DFT results

compound & symmetry & theory & transverse speed of sound in a polycrystal [km/s] & elastic Debye temperature [K] \\
\hline
Li4Ba4Bi3Sb & I4mm & SevenNet-0 (machine-learned potential) & 1.662 & 173.5 \\
MnFe$_2$CoNi$_6$ & P2$_1$/m & PET-OMat-S (machine-learned potential) & 3.154 & 468.0 \\